Calculated properties

## tetragonal cupric chromite (I41/amd), start: r²SCAN+U
DFT (r2SCAN+U) results
band gap of the r2SCAN+U run from which G0W0 starts: 0.79 eV